First-principles data

ScZn2Ge in P4/mmm
functional: r²SCAN
mean energy for a set of vacant lattice sites: 1.02 eV

CoGaAl in Pnma
functional: r²SCAN
mean energy for a set of vacant lattice sites: 1.75 eV